Compound, Symmetry, Theory, Result, experiment
YMnPt, P63/mmc, r2SCAN, crystal density 9.14 g cm⁻³; energy relative to competing phases 133 meV/atom; cohesive energy 5.12 eV atom⁻¹; electronic DOS g(E_F) 0.56 per eV per atom, -
magnesium indium selenide (MgIn2Se4), "Fd-3m, cubic", r2SCAN+rVV10, crystal density 5.26 g cm⁻³; energy relative to competing phases 10 meV/atom; cohesive energy 3.47 eV atom⁻¹, -
baria (BaO), "P4/nmm, tetragonal", r2SCAN, crystal density 6.90 g cm⁻³; energy relative to competing phases 280 meV/atom; cohesive energy 4.92 eV atom⁻¹, "BaO (Fm-3m): cohesive energy = 5.15 eV per atom (from formation heats); BaO (rock salt, Fm-3m): density = 5.992 g/cm³ (298 K, X-ray density)"
Cs2LiPO4, "Cmc2_1, orthorhombic", r2SCAN, crystal density 4.30 g cm⁻³; energy relative to competing phases -20 meV/atom; cohesive energy 4.66 eV atom⁻¹, -
LaCuAl3, "I4mm, tetragonal", PBE, crystal density 4.75 g cm⁻³; energy relative to competing phases -31 meV/atom; cohesive energy 4.09 eV atom⁻¹; electronic DOS g(E_F) 0.29 per eV per atom, -
NaMnAs, "Pnma, orthorhombic", r2SCAN+rVV10, crystal density 4.36 g cm⁻³; energy relative to competing phases 66 meV/atom; cohesive energy 3.15 eV atom⁻¹, "NaMnAs (Cu2Sb type, P4/nmm): density = 4.09 g/cm³ (measured density)"
Li3Ti2VO6, "C2/m, monoclinic", r2SCAN, crystal density 4.06 g cm⁻³; energy relative to competing phases 13 meV/atom; cohesive energy 5.76 eV atom⁻¹; electronic DOS g(E_F) 0.20 per eV per atom, -
YInF6, "Imma, orthorhombic", PBE, crystal density 2.72 g cm⁻³; energy relative to competing phases 16 meV/atom; cohesive energy 4.97 eV atom⁻¹, -
CrHfF6, "I4/mmm, tetragonal", r2SCAN+U, crystal density 4.14 g cm⁻³; energy relative to competing phases 34 meV/atom, -
NaMnSnS4, "P2/m, monoclinic", PBE, crystal density 3.45 g cm⁻³; energy relative to competing phases 34 meV/atom; cohesive energy 3.56 eV atom⁻¹; electronic DOS g(E_F) 0.30 per eV per atom, -
Os2TiSi, Fm-3m, r2SCAN, crystal density 14.02 g cm⁻³; energy relative to competing phases -73 meV/atom; cohesive energy 7.10 eV atom⁻¹; electronic DOS g(E_F) 0.01 per eV per atom, -
perovskite YTiO3, -, r2SCAN+U+rVV10, crystal density 5.32 g cm⁻³; energy relative to competing phases -59 meV/atom, -
Ca5P8, "C2/m, monoclinic", r2SCAN, crystal density 2.54 g cm⁻³; energy relative to competing phases -43 meV/atom; cohesive energy 3.97 eV atom⁻¹, -
TaMn2, "Fd-3m, cubic", PBE, crystal density 12.17 g cm⁻³; energy relative to competing phases 22 meV/atom; cohesive energy 5.51 eV atom⁻¹; electronic DOS g(E_F) 1.40 per eV per atom, -
TiRe2Co3P3, "Amm2, orthorhombic", r2SCAN, crystal density 10.81 g cm⁻³; energy relative to competing phases 50 meV/atom; cohesive energy 5.48 eV atom⁻¹; electronic DOS g(E_F) 0.26 per eV per atom, -
ZrH3(BH4), "P-43m, cubic", r2SCAN+D4, crystal density 2.77 g cm⁻³; energy relative to competing phases 386 meV/atom, -
thallium(III) oxychloride (TlOCl), "Pmmn, orthorhombic", r2SCAN+rVV10, crystal density 6.78 g cm⁻³; energy relative to competing phases -1 meV/atom; cohesive energy 3.06 eV atom⁻¹, -
nickel(III) fluoride (NiF3), "R-3, rhombohedral", r2SCAN, crystal density 4.52 g cm⁻³; energy relative to competing phases -109 meV/atom; cohesive energy 3.77 eV atom⁻¹, -
LiCuGaSe3, "Cc, monoclinic", r2SCAN, crystal density 4.70 g cm⁻³; cohesive energy 3.34 eV atom⁻¹; electronic DOS g(E_F) 0.65 per eV per atom, -
Rb2AgCoCl6, "Fm-3m, cubic", r2SCAN+rVV10, crystal density 3.87 g cm⁻³; cohesive energy 3.24 eV atom⁻¹, -
TiIr2Sn2, P-3m1, r2SCAN, crystal density 12.01 g cm⁻³; cohesive energy 5.60 eV atom⁻¹; electronic DOS g(E_F) 0.056 per eV per atom, -
NbSiCl8, "Immm, orthorhombic", r2SCAN+rVV10, crystal density 2.61 g cm⁻³; energy relative to competing phases 8 meV/atom; cohesive energy 3.76 eV atom⁻¹, -
NaCuAl2O4, "P-3m1, trigonal", r2SCAN, crystal density 4.40 g cm⁻³; energy relative to competing phases 14 meV/atom; cohesive energy 5.48 eV atom⁻¹, -
Li5BO4, Aea2, r2SCAN+rVV10, crystal density 2.31 g cm⁻³; cohesive energy 4.79 eV atom⁻¹, -